First-principles data

rhombohedral Nb3V3CoRh (R3) by PET-OMat-S (machine-learned potential) => transverse speed of sound in a polycrystal 3.169 km/s, elastic Debye temperature 427.8 K
Po (R-3m) by PBEsol+SOC => density of states within about 0.2 eV of the Fermi level 0.554 states/eV per atom, mean Fermi velocity 12.95 10⁵ m/s